Computed values

We ran G0W0 from r2SCAN on triclinic Hg3Sb2F12 in P-1, no. 2 (start: r²SCAN) and found that its lowest direct r2SCAN+G0W0 bandgap is 4.62 eV and its ΔEg (direct minus fundamental, G0W0 from r²SCAN) is 0.02 eV. When cubic ordered In0.25Al0.75As in P-43m, no. 215 is calculated with G0W0 from r2SCAN, the lowest direct r2SCAN+G0W0 bandgap is 2.46 eV and the ΔEg (direct minus fundamental, G0W0 from r²SCAN) is 0.03 eV.